Computed values

Nb4N2SnS (P-6m2), on the lattice of Nb4B2SnS
functional: HSE12+SOC
calculated band gap: 0.00 eV